Computed values

When the (100) surface of LaCoGeN (P4/nmm) (7.6 Å film) is calculated with PBEsol+DMFT, the largest screened d-shell local moment in the paramagnetic phase is 0.515 μB, the max. d-shell μ_inst is 1.443 μB and the effective mass enhancement is 1.679.

When a film with its surfaces parallel to the (100) planes of TiTaSi (about 11 Å thick, orientation given in the ordered crystal's axes, with zirconium in place of the outermost titanium) is calculated with PBEsol, the WF is 4.00 eV.

When a Sn dopant on a W site (Sn_W) in tungsten digermanide (I4/mmm) (1 of 9 replaced) is calculated with r²SCAN, the average DOS within approximately ±0.4 eV of the Fermi level is 0.289 states/eV per atom.

We ran HSE06+D3 on Sc2O2ClBr (Pmm2) and found that its a is 3.504 angstrom, its cell length b is 3.950 angstrom, its unit-cell parameter c is 8.618 angstrom, its density is 3.303 g cm⁻³, its mean nearest-neighbour (NN) spacing is 2.244 angstrom and its mean interlayer distance is 8.618 angstrom.

We ran BEEF-vdW on an In dopant on a Pd site (In_Pd) (site 2 of 3) in Zr3Pd4 (R-3) (1 of 16 replaced) and found that its average DOS within approximately ±0.4 eV of the Fermi level is 0.941 states/eV per atom.

When a Pb dopant on an In site (Pb_In) in Mg7In2Ga2 (C2/m) (1 of 6 replaced) is calculated with LDA (remark: doubtful: it includes the strain energy of another functional's geometry), the substitution energy E_sub is 0.14 eV.

When an Au dopant on a Mo site (Au_Mo) (site 2 of 2) in molybdenum mononitride (P63/mmc) (1 of 16 replaced) is calculated with HSE06, the average DOS within approximately ±0.4 eV of the Fermi level is 0.308 states/eV per atom.

We ran r2SCAN+D3(BJ) on the (001) surface of Au6Sn2Bi (C2/c) (7.0 Å film) and found that its computed E_gap is 0.00 eV.